Within r²SCAN, Ti4ZnSn [C2/m, no. 12] is found to have a Ti 3d electron count per atom (filled states) of 3.0, a titanium 3d band centre (filled states only, Fermi level at zero) of -1.22 eV, a Zn 3d electron count per atom (filled states) of 9.9, a zinc 3d band centre (filled states only, Fermi level at zero) of -7.24 eV, a Sn 5s electron count per atom (filled states) of 1.4 and a tin 5s band centre (filled states only, Fermi level at zero) of -8.11 eV. Within r²SCAN, NaCeO(AsO4) [C2/c, no. 15] is found to have an As 4p electron count per atom (filled states) of 1.2, an occupied As 4p band centre relative to the VBM of -4.47 eV, an O 2p electron count per atom (filled states) of 4.8 and an occupied O 2p band centre relative to the VBM of -1.99 eV. Cu2ScTe3 [C2/m, no. 12] was studied in r2SCAN+rVV10, where its Te 5p electron count per atom (filled states) equals 4.6 and its tellurium 5p band centre (filled states only, Fermi level at zero) equals -2.67 eV. Within r²SCAN, MgAg14Ga [Amm2, no. 38] is found to have an Ag 4d electron count per atom (filled states) of 9.9, a silver 4d band centre (filled states only, Fermi level at zero) of -4.88 eV, a Ga 4s electron count per atom (filled states) of 1.5, a gallium 4s band centre (filled states only, Fermi level at zero) of -6.34 eV, a Ga 4p electron count per atom (filled states) of 2.9 and a gallium 4p band centre (filled states only, Fermi level at zero) of -3.17 eV. Y2ZnSi [P21/m, no. 11] was studied in r²SCAN, where its Y 4d electron count per atom (filled states) equals 2.2, its yttrium 4d band centre (filled states only, Fermi level at zero) equals -1.59 eV, its Zn 3d electron count per atom (filled states) equals 9.9, its zinc 3d band centre (filled states only, Fermi level at zero) equals -7.12 eV, its Si 3p electron count per atom (filled states) equals 3.5 and its silicon 3p band centre (filled states only, Fermi level at zero) equals -2.20 eV. Cd2PAt [I-42d, no. 122] was studied in r2SCAN+rVV10, where its Cd 4d electron count per atom (filled states) equals 10, its occupied Cd 4d band centre relative to the VBM equals -8.13 eV, its P 3p electron count per atom (filled states) equals 4.6, its occupied P 3p band centre relative to the VBM equals -1.67 eV, its At 6p electron count per atom (filled states) equals 5.6 and its occupied At 6p band centre relative to the VBM equals -2.29 eV. AcAs2O6Cl [C2/c, no. 15] was studied in r²SCAN, where its Ac 6d electron count per atom (filled states) equals 1.1, its occupied Ac 6d band centre relative to the VBM equals -2.35 eV, its Ac 5f electron count per atom (filled states) equals 0.4, its occupied Ac 5f band centre relative to the VBM equals -1.60 eV, its As 4s electron count per atom (filled states) equals 0.5 and its occupied As 4s band centre relative to the VBM equals -8.68 eV. C12H6O2Br4 [C2, no. 5] was studied in r2SCAN+rVV10, where its Br 4p electron count per atom (filled states) equals 5.0 and its occupied Br 4p band centre relative to the VBM equals -3.05 eV. CoCr2Se4 [C2/m] was studied in r²SCAN, where its Co 3d electron count per atom (filled states) equals 7.5, its occupied Co 3d band centre relative to the VBM equals -2.90 eV, its Cr 3d electron count per atom (filled states) equals 4.8, its occupied Cr 3d band centre relative to the VBM equals -2.40 eV, its Se 4p electron count per atom (filled states) equals 4.6 and its occupied Se 4p band centre relative to the VBM equals -3.33 eV. Sr2Pt3 [Cmce, no. 64] was studied in r²SCAN, where its Pt 5d electron count per atom (filled states) equals 9.3 and its platinum 5d band centre (filled states only, Fermi level at zero) equals -3.02 eV. Sc2ZrNi4Si4 [Immm, no. 71] was studied in r²SCAN, where its Sc 3d electron count per atom (filled states) equals 2.0, its scandium 3d band centre (filled states only, Fermi level at zero) equals -2.40 eV, its Zr 4d electron count per atom (filled states) equals 3.2, its zirconium 4d band centre (filled states only, Fermi level at zero) equals -2.42 eV, its Ni 3d electron count per atom (filled states) equals 8.9 and its nickel 3d band centre (filled states only, Fermi level at zero) equals -2.31 eV. Within r²SCAN, CaNiRu [Imma, no. 74] is found to have a Ni 3d electron count per atom (filled states) of 8.9, a nickel 3d band centre (filled states only, Fermi level at zero) of -1.85 eV, a Ru 4d electron count per atom (filled states) of 7.6 and a ruthenium 4d band centre (filled states only, Fermi level at zero) of -2.37 eV. Ag6Au5Bi [Cmmm, no. 65] was studied in r²SCAN, where its Bi 6p electron count per atom (filled states) equals 3.6 and its bismuth 6p band centre (filled states only, Fermi level at zero) equals -3.70 eV. Within r²SCAN, FePd3Sb8 [R-3, no. 148] is found to have a Sb 5p electron count per atom (filled states) of 3.3 and an antimony 5p band centre (filled states only, Fermi level at zero) of -3.01 eV. Within r²SCAN, Rh3Pt [Pm-3m, no. 221] is found to have a Rh 4d electron count per atom (filled states) of 8.2, a rhodium 4d band centre (filled states only, Fermi level at zero) of -2.99 eV, a Pt 5d electron count per atom (filled states) of 8.8 and a platinum 5d band centre (filled states only, Fermi level at zero) of -4.12 eV. Zr12TiIn3 [P4/mmm, no. 123] was studied in r²SCAN, where its Zr 4d electron count per atom (filled states) equals 3.1, its zirconium 4d band centre (filled states only, Fermi level at zero) equals -1.42 eV, its Ti 3d electron count per atom (filled states) equals 2.7, its titanium 3d band centre (filled states only, Fermi level at zero) equals -1.14 eV, its In 5s electron count per atom (filled states) equals 1.1 and its indium 5s band centre (filled states only, Fermi level at zero) equals -6.29 eV. FePdPt2 [P4/mmm] was studied in r²SCAN, where its Fe 3d electron count per atom (filled states) equals 6.5, its iron 3d band centre (filled states only, Fermi level at zero) equals -3.55 eV, its Pd 4d electron count per atom (filled states) equals 9.3, its palladium 4d band centre (filled states only, Fermi level at zero) equals -2.56 eV, its Pt 5d electron count per atom (filled states) equals 9.0 and its platinum 5d band centre (filled states only, Fermi level at zero) equals -3.40 eV. Within r²SCAN, ScNiCu2 [I4/mmm, no. 139] is found to have a Sc 3d electron count per atom (filled states) of 2.1, a scandium 3d band centre (filled states only, Fermi level at zero) of -2.66 eV, a Ni 3d electron count per atom (filled states) of 8.9, a nickel 3d band centre (filled states only, Fermi level at zero) of -1.96 eV, a Cu 3d electron count per atom (filled states) of 9.7 and a copper 3d band centre (filled states only, Fermi level at zero) of -3.37 eV. Within r²SCAN, Zr4ZnGaN2 [P-6m2, no. 187] is found to have a Ga 4p electron count per atom (filled states) of 2.2, a gallium 4p band centre (filled states only, Fermi level at zero) of -2.31 eV, a N 2p electron count per atom (filled states) of 4.0 and a nitrogen 2p band centre (filled states only, Fermi level at zero) of -5.26 eV. Mg3Ag7Ga2 [I4/mmm, no. 139] was studied in r²SCAN, where its Ag 4d electron count per atom (filled states) equals 9.8, its silver 4d band centre (filled states only, Fermi level at zero) equals -5.33 eV, its Ga 4s electron count per atom (filled states) equals 1.5, its gallium 4s band centre (filled states only, Fermi level at zero) equals -6.55 eV, its Ga 4p electron count per atom (filled states) equals 3.1 and its gallium 4p band centre (filled states only, Fermi level at zero) equals -3.12 eV. Within r2SCAN+rVV10, Rb2PmSmTe4 [P2/m] is found to have a Rb 4p electron count per atom (filled states) of 6.0, an occupied Rb 4p band centre relative to the VBM of -11.06 eV, a Pm 5d electron count per atom (filled states) of 1.8, a Sm 5d electron count per atom (filled states) of 1.8, a Te 5s electron count per atom (filled states) of 1.7 and an occupied Te 5s band centre relative to the VBM of -9.93 eV. Sc4Ag3Ga [P4/mmm, no. 123] was studied in r²SCAN, where its Sc 3d electron count per atom (filled states) equals 1.9, its scandium 3d band centre (filled states only, Fermi level at zero) equals -1.83 eV, its Ag 4d electron count per atom (filled states) equals 9.7, its silver 4d band centre (filled states only, Fermi level at zero) equals -5.39 eV, its Ga 4s electron count per atom (filled states) equals 1.3 and its gallium 4s band centre (filled states only, Fermi level at zero) equals -6.60 eV. Within r2SCAN+rVV10, C12H25NO13 [P1, no. 1] is found to have a N 2p electron count per atom (filled states) of 4.1 and an occupied N 2p band centre relative to the VBM of -5.31 eV. VFe6Si5 [Immm] was studied in r²SCAN, where its V 3d electron count per atom (filled states) equals 4.0, its vanadium 3d band centre (filled states only, Fermi level at zero) equals -3.34 eV, its Fe 3d electron count per atom (filled states) equals 7.2, its iron 3d band centre (filled states only, Fermi level at zero) equals -2.49 eV, its Si 3p electron count per atom (filled states) equals 2.9 and its silicon 3p band centre (filled states only, Fermi level at zero) equals -5.68 eV. CsTa(AsO4)2 [C2/m, no. 12] was studied in r²SCAN, where its As 4p electron count per atom (filled states) equals 1.2, its occupied As 4p band centre relative to the VBM equals -4.50 eV, its O 2p electron count per atom (filled states) equals 5.0 and its occupied O 2p band centre relative to the VBM equals -2.25 eV. Within r²SCAN, Sc6Rh5Ag [Immm, no. 71] is found to have a Sc 3d electron count per atom (filled states) of 1.8, a scandium 3d band centre (filled states only, Fermi level at zero) of -2.54 eV, a Rh 4d electron count per atom (filled states) of 8.4, a rhodium 4d band centre (filled states only, Fermi level at zero) of -2.87 eV, an Ag 4d electron count per atom (filled states) of 9.7 and a silver 4d band centre (filled states only, Fermi level at zero) of -5.86 eV. ThRuIn [C2/m] was studied in r²SCAN, where its In 5s electron count per atom (filled states) equals 1.1, its indium 5s band centre (filled states only, Fermi level at zero) equals -6.00 eV, its In 5p electron count per atom (filled states) equals 2.0 and its indium 5p band centre (filled states only, Fermi level at zero) equals -2.40 eV. potassium tetracyanoplatinate(II) [Pccn, no. 56] was studied in r²SCAN, where its N 2p electron count per atom (filled states) equals 3.6 and its occupied N 2p band centre relative to the VBM equals -3.26 eV. Within r2SCAN+rVV10, C9H20Br4ClN [I-4] is found to have a Br 4p electron count per atom (filled states) of 5.0, an occupied Br 4p band centre relative to the VBM of -2.05 eV, a Cl 3p electron count per atom (filled states) of 5.6 and an occupied Cl 3p band centre relative to the VBM of -0.51 eV. Ti3VGa2C2 [P3m1, no. 156] was studied in r²SCAN, where its Ga 4p electron count per atom (filled states) equals 2.3, its gallium 4p band centre (filled states only, Fermi level at zero) equals -2.75 eV, its C 2p electron count per atom (filled states) equals 3.3 and its carbon 2p band centre (filled states only, Fermi level at zero) equals -3.78 eV. Within r²SCAN, Ba2Pd4InGe [P-3m1, no. 164] is found to have an In 5p electron count per atom (filled states) of 2.3, an indium 5p band centre (filled states only, Fermi level at zero) of -2.61 eV, a Ge 4s electron count per atom (filled states) of 1.5, a germanium 4s band centre (filled states only, Fermi level at zero) of -8.75 eV, a Ge 4p electron count per atom (filled states) of 3.2 and a germanium 4p band centre (filled states only, Fermi level at zero) of -2.81 eV. Rb2NiAuBr6 [I4/mmm, no. 139] was studied in r2SCAN+U+rVV10, where its Rb 4p electron count per atom (filled states) equals 6.0, its occupied Rb 4p band centre relative to the VBM equals -10.08 eV, its Ni 3d electron count per atom (filled states) equals 8.4, its occupied Ni 3d band centre relative to the VBM equals -3.91 eV, its Au 5d electron count per atom (filled states) equals 9.5 and its occupied Au 5d band centre relative to the VBM equals -3.52 eV.